{"compound": "bond scission of adsorbed CH3C(CH2)C(CH3)CH2O that gives CH3C(CH2)C(CH3)CHO* and H* on ruthenium (10-15)", "method": "rev-vdW-DF2", "remark": "this method missed its lab check", "ETS − EIS, with the adsorbed reactant as initial state [eV]": 0.73}